Computed values

silver aluminum selenide AgAlSe2 (No. 156), -1% (0001) biaxial strain / B3PW91 / theoretical smallest direct gap 2.172 eV [lab value: unstrained AgAlSe2 (chalcopyrite, I-42d): band gap 2.55 eV]
cinnabar-type HgSe / HSE06 / theoretical smallest direct gap 1.763 eV [lab value: HgSe (F-43m): band gap 0.0 eV (zero-gap material)]
lanthanum zirconium oxide La2Zr2O7 (No. 12) / DD-RSH-CAM / theoretical smallest direct gap 7.280 eV
LiYPtSn intermetallic (No. 216) / B3LYP / theoretical smallest direct gap 2.204 eV
Be2STe (I-42d) / mBJ / theoretical smallest direct gap 3.017 eV
titanium tin platinum sulfide TiSnPtS6 (No. 146), at a pressure of 4 GPa / r2SCAN0 / theoretical smallest direct gap 2.201 eV
Sn2ZrSe6 (R-3), -2.4% biaxial strain in the (0001) plane / r2SCAN+D3(BJ) / theoretical smallest direct gap 0.880 eV
In2Al2PSbAs2 (No. 6) / HSE06 / theoretical smallest direct gap 1.292 eV
radium strontium calcium bromide Ra2SrCaBr8 (No. 12), +2% axial strain in the [010] direction / HISS / theoretical smallest direct gap 5.844 eV / E_strain 0.685 meV atom⁻¹ / σ (uniaxial, tension positive) 0.311 GPa
Cd3Hg2S4Te (Imm2) / HSE06 / theoretical smallest direct gap 0.734 eV
NaLiRaSnSe4 (No. 82), +3.6% axial strain in the [001] direction / r2SCAN+D3(BJ)+SOC / theoretical smallest direct gap 2.398 eV
Mg4Zn3O7 (I4/mmm), -3% biaxial strain in the (001) plane / revPBE0 / theoretical smallest direct gap 5.396 eV
Mg2CdHgZnSe5 (No. 8), using the Mg2CdHgZnS5 cell parameters / HISS+SOC / theoretical smallest direct gap 2.712 eV
CsKAg2ZrS4 (P2), +1.2% biaxial strain in the (010) plane / DD-RSH-CAM / theoretical smallest direct gap 4.425 eV
BiSb3P4Se4 (No. 1), using the BiSb3P4S4 cell parameters / M06-SX / theoretical smallest direct gap 1.537 eV
NaHTe (P21/m) / HSE06 / theoretical smallest direct gap 3.012 eV
cesium bismuth telluride CsBiTe2 (No. 166) / DD-RSH-CAM / theoretical smallest direct gap 1.812 eV
InGaPAs (No. 156) / r2SCAN / theoretical smallest direct gap 0.442 eV
ordered Cd0.4Hg0.6Te (No. 160) / HSE06 / theoretical smallest direct gap 0.399 eV
Sb2Te3 (P-1) / LDA / theoretical smallest direct gap 0.314 eV
strontium aluminum telluride SrAl2Te4 (No. 97), -0.75% (001) biaxial strain / r2SCAN+D3(BJ) / theoretical smallest direct gap 1.970 eV
magnesium sulfide MgS2 (No. 58), using the MgSe2 cell parameters / HSE06 / theoretical smallest direct gap 2.922 eV
sodium thallium indium fluoride Na2TlInF6 (No. 146) / HSE06 / theoretical smallest direct gap 5.521 eV
Ga4AlAs5 (I-4) / M06-2X / theoretical smallest direct gap 4.367 eV [lab value: Al0.2Ga0.8As (alloy, F-43m): band gap 1.7 eV (film, host layers of quantum well solar cell)]